First-principles data

DFT (PBEsol) predicts that wurtzite AlN with Gd on 16.7% of the cation sites ((0001) film at +2% biaxial strain, one quasi-random Al40Gd8N48 cell) (remark: the same calculation in r2SCAN+rVV10 missed its lab check) has an ε_xx^∞ (x ⊥ c) of 5.31 and an ε_zz^∞ (z ∥ c) of 5.46.

DFT (PBEsol) gives Gd-substituted wurtzite GaN (16.7% cation-site substitution) ((0001) film at -1% biaxial strain, one quasi-random Ga40Gd8N48 cell) (remark: the same calculation in r2SCAN+rVV10 missed its lab check) an ε_xx^∞ (x ⊥ c) of 6.35 and an ε_zz^∞ (z ∥ c) of 6.53.

DFT (PBEsol) predicts that wurtzite AlN with 16.7% Mg and 16.7% Ge on the cation sublattice (stress-free, one quasi-random Al32Mg8Ge8N48 cell) (remark: the same calculation in r2SCAN+rVV10 missed its lab check) has an ε_xx^∞ (x ⊥ c) of 4.84 and an ε_zz^∞ (z ∥ c) of 5.06.

DFT (r2SCAN) predicts that Ca-substituted wurtzite ZnO (8.33% cation-site substitution) ((0001) film at -3% biaxial strain, one quasi-random Zn44Ca4O48 cell) (remark: the same calculation in r2SCAN+rVV10 missed its lab check) has an ε_xx^∞ (x ⊥ c) of 4.13 and an ε_zz^∞ (z ∥ c) of 4.32.

DFT (r2SCAN) predicts that In-substituted wurtzite AlN (33.3% cation-site substitution) ((0001) film at +3% biaxial strain, one quasi-random Al32In16N48 cell) (remark: the same calculation in r2SCAN+rVV10 missed its lab check) has an ε_xx^∞ (x ⊥ c) of 5.15 and an ε_zz^∞ (z ∥ c) of 5.29.

DFT (PBEsol) gives Mg-substituted wurtzite ZnO (16.7% cation-site substitution) (stress-free, one quasi-random Zn40Mg8O48 cell) (remark: the same calculation in r2SCAN+rVV10 missed its lab check) an ε_xx^∞ (x ⊥ c) of 4.55 and an ε_zz^∞ (z ∥ c) of 4.65.

DFT (r2SCAN) gives Y-substituted wurtzite Al₀.₇₅Sc₀.₂₅N (16.7% cation-site substitution) ((0001) film at +3% biaxial strain, one quasi-random Al28Sc12Y8N48 cell) (remark: the same calculation in r2SCAN+rVV10 missed its lab check) an ε_xx^∞ (x ⊥ c) of 5.27 and an ε_zz^∞ (z ∥ c) of 5.52.

DFT-LDA gives Gd-substituted wurtzite GaN (50% cation-site substitution) (stress-free, one quasi-random Ga24Gd24N48 cell) (remark: the same calculation in r2SCAN+rVV10 missed its lab check) an ε_xx^∞ (x ⊥ c) of 6.97 and an ε_zz^∞ (z ∥ c) of 7.08.